Calculated properties

Mn3CoFe6Ni6 (I4mm), +1.5% uniaxial strain along [001] / hybrid DFT (HSE06) / net moment 2.21 μB per atom
MnIrO₄ (No. 10), +2% biaxial strain parallel to (100), zero out-of-plane strain / rVV10 / net moment 0.36 μB per atom
vanadium trifluoride (VF₃), free-standing 2D crystal / hybrid DFT (HSE06) / net moment 0.50 μB per atom
TiMn2Ga (Fm-3m), on the lattice of TiRu2Ga / DFT (r2SCAN) (remark: doubtful) / net moment 1.17 μB per atom
GdY₃Cu₂O₈ (No. 38), +2% [010] uniaxial strain / DFT (r2SCAN) / net moment 0.50 μB per atom
VPd₃ (No. 194), (0001) biaxial strain, ε = +0.75% / DFT-PBEsol / net moment 0.27 μB per atom
ordered CrBr₃.₅Cl₀.₅ (No. 8) / rVV10 / net moment 0.40 μB per atom
Co₂Cu₅Al (No. 166), +0.75% [0001] uniaxial strain / DFT-PBEsol / net moment 0.39 μB per atom
LaCrO3 (R-3c), +3% biaxial strain in the (10-10) plane / mBJ / net moment 0.00 μB per atom
Co₄CuIn (No. 216) / LDA (VWN) / net moment 0.94 μB per atom
CrV₂ZnN (No. 123), in the unit cell of CrFe₂ZnN / DFT (r2SCAN) (remark: doubtful) / net moment 0.00 μB per atom
CoNb (No. 221) / hybrid DFT (HSE06) / net moment 0.94 μB per atom
Mn₂PtIn₃ (No. 123) / DFT-PBEsol / net moment 0.94 μB per atom
1T-vanadium(IV) selenide, under 1.5 GPa pressure / rMGGAC / net moment 0.36 μB per atom
Ag₂Cr₂SnS₆ (No. 12), C2/m atomic arrangement with 33% mixed pairs / DFT (r2SCAN) / net moment 0.54 μB per atom
WCrPd6 (Pmm2), on the lattice of WCrNi6 / DFT (r2SCAN) / net moment 0.00 μB per atom
FeCo4Pd2Pt3 (Pmm2) / DFT-PBEsol / net moment 1.20 μB per atom
Co2Ru4Ni6Cu3 (C2/m), -0.75% uniaxial strain along [010] / N12 / net moment 0.12 μB per atom
Co₄Pt₅Cu (No. 123) / hybrid DFT (HSE06) / net moment 1.03 μB per atom
lanthanum iron oxide (LaFeO₃) (No. 167), ↑↑↓↓ / hybrid DFT (HSE06) / net moment 0.00 μB per atom [expt.: LaFeO3 (orthorhombic perovskite, Pnma): saturation moment per atom 0.0088 μB (single crystal, in a saturating field, weak ferromagnetic moment of canted antiferromagnet)]
Mn2Co4AlSn (R-3m) / optB88-vdW / net moment 1.13 μB per atom
Ba₂NiO₃F (No. 129) / hybrid DFT (HSE06) / net moment 0.14 μB per atom
CrFe₃Te₄ (No. 215), (001) biaxial strain, ε = -2% / DFT-PBEsol / net moment 0.89 μB per atom
FePd4Au (Pmmm), spins 90° spiral / DFT (r2SCAN) / net moment 0.00 μB per atom
CmPt₂ (No. 227), under 12 GPa pressure / DFT (r2SCAN) / net moment 2.34 μB per atom
KAgCrO₃ (No. 63) / DFT (r2SCAN) / net moment 0.00 μB per atom
Sr₂Co₂In (No. 71), in the ferromagnetic phase / r²SCAN+rVV10 / net moment 0.66 μB per atom
MnAu₂Ag₆ (No. 2), +1% [100] uniaxial strain / WC / net moment 0.47 μB per atom
MnGeO₂ (No. 36) / LDA+U / net moment 0.00 μB per atom
FePt₂Cd (No. 123) / PBEsol+SOC / net moment 0.87 μB per atom
Li₃Dy (No. 225), in the unit cell of Mg₃Dy / rMS-RPBEl / net moment 1.23 μB per atom
Ca₂VO₄ (No. 139) / DFT (r2SCAN) / net moment 0.14 μB per atom